ordered HfSnS$_{3.5}$Se$_{0.5}$ (P3m1)
functional: PET-OMAD-S+D3(BJ) (machine-learned potential)
bulk elastic modulus: 47 GPa

La$_{2}$O$_{6}$PbZn (R-3)
functional: DFT (LDA)
calculated lowest direct bandgap: 1.588 eV

ordered Mg$_{0.8}$Hg$_{0.2}$O (C2/m)
functional: DFT (r2SCAN)
volumetric mass density: 6.032 g/cm3
average nearest-neighbour interatomic distance: 2.087 Å
lattice parameter along the a axis: 10.23 Å
length of lattice vector b: 3.055 Å
c-axis length: 7.665 Å
β (conventional cell): 119.8 degrees

ordered Cd$_{0.8}$Hg$_{0.2}$Se (I4/mmm)
functional: DFT-PBEsol
electronic density of states near the Fermi level (within about 0.2 eV): 0.323 states/eV per atom

Cs$_{2}$HgRb$_{2}$Sb$_{2}$ (R-3m), biaxially strained by -1% in the (0001) plane
functional: DFT-PBEsol
average volume per atom: 49.9 Å3/atom

CH$_{4}$Bi$_{2}$O (P-42$_{1}$m), pressure: 3 GPa
functional: optB88-vdW
electronic density of states near the Fermi level (within about 0.4 eV): 0.184 states/eV per atom

ordered Ga$_{0.5}$Al$_{0.5}$P$_{0.5}$Sb$_{0.5}$ (Pmc2$_{1}$), in the GaAlAsSb lattice
functional: DFT-PBEsol
bulk elastic modulus: 50 GPa

CrGaMgO$_{4}$ (Imma)
functional: DFT-PBEsol
remark: not the ground state
net magnetization: 0.43 μ_B/atom

EuPt$_{5}$ (P6/mmm)
functional: DFT-PBEsol
remark: doubtful: the average over energy may be far from the value at the Fermi level itself, and can even change the other way
electronic density of states near the Fermi level (within about 0.2 eV): 2.030 states/eV per atom

ordered AlTe$_{0.5}$S$_{0.5}$ (P4/mmm)
functional: DFT (r2SCAN)
volumetric mass density: 4.133 g/cm3
average nearest-neighbour interatomic distance: 2.776 Å
lattice parameter along the a axis: 3.931 Å
c-axis length: 5.553 Å
mean distance between the aluminum site and the 6 closest atoms: 2.779 Å

Mo3S4 (R-3), -2.25% uniaxial strain along [1-100], other dimensions held
functional: hybrid DFT (HSE06)
calculated bandgap energy: 0.00 eV
experiment: unstrained Mo3S4 (Mo6PbS8 type, R-3): band gap 0 eV (a metal, no gap)

Ag$_{3}$PSe$_{4}$ (P-43m)
functional: rSCAN
calculated bandgap energy: 0.00 eV